Computed values

OFR2 gives a neutral Pd-on-Ga antisite (4-fold site) in SrPdAuGa2 in Cmme (30-atom cell) a density of electronic states g(E) within roughly 0.4 eV on either side of the Fermi level of 0.488 states/eV per atom.
HSE06 gives a neutral Ti vacancy (site 2 of 3) in Ti5Se8 in C2/m (26-atom cell) a density of electronic states g(E) within roughly 0.4 eV on either side of the Fermi level of 0.258 states/eV per atom.
PBEsol gives monoclinic Pt5Ag3 in No. 8 a density of electronic states g(E) within roughly 0.4 eV on either side of the Fermi level of 0.758 states/eV per atom.
MS-PBEl predicts that the point defect N(i)^{×} in cubic ScCu4Al in No. 216 (cell size N_atoms = 24) has a density of electronic states g(E) within roughly 0.4 eV on either side of the Fermi level of 0.311 states/eV per atom.
PBEsol predicts that Cd substituting for Nb in cubic perovskite BaNbO3 in Pm-3m (1 in 8) has a density of electronic states g(E) within roughly 0.4 eV on either side of the Fermi level of 0.285 states/eV per atom.
r2SCAN+SOC gives the point defect Va(Zn)^{×} (site 2 of 4) in monoclinic Mg3IrZn8 in No. 8 (cell size N_atoms = 36) a density of electronic states g(E) within roughly 0.4 eV on either side of the Fermi level of 0.203 states/eV per atom.
HSE06 gives monoclinic Ni4Au2CuAg2 in No. 12 a density of electronic states g(E) within roughly 0.4 eV on either side of the Fermi level of 0.261 states/eV per atom, a spin polarisation in the vicinity of the Fermi level of -16.56 % and a max. atomic spin moment m_s of 0.991 μB.
optPBE-vdW predicts that TiV5Sn2O2 in Amm2 has a density of electronic states g(E) within roughly 0.4 eV on either side of the Fermi level of 0.782 states/eV per atom.
HSE06 gives Hf7TiZn2Ge2C4 in Aem2 (far pair) a density of electronic states g(E) within roughly 0.4 eV on either side of the Fermi level of 0.321 states/eV per atom.
BEEF-vdW gives the point defect Ta(W)^{×} (site 1 of 2) in trigonal TaNb3W2C3 in No. 156 (cell size N_atoms = 36) a density of electronic states g(E) within roughly 0.4 eV on either side of the Fermi level of 0.397 states/eV per atom.
r2SCAN+D3(BJ) gives the point defect Sc(Zr) in 1T-ZrTe2 in No. 164 (sublattice concentration 1/9) a density of electronic states g(E) within roughly 0.4 eV on either side of the Fermi level of 0.213 states/eV per atom.
MS0 predicts that Na substituting for Ca (11-fold site) in Ca2Pd3Sn2 in R3m (25% Na) has a density of electronic states g(E) within roughly 0.4 eV on either side of the Fermi level of 0.450 states/eV per atom.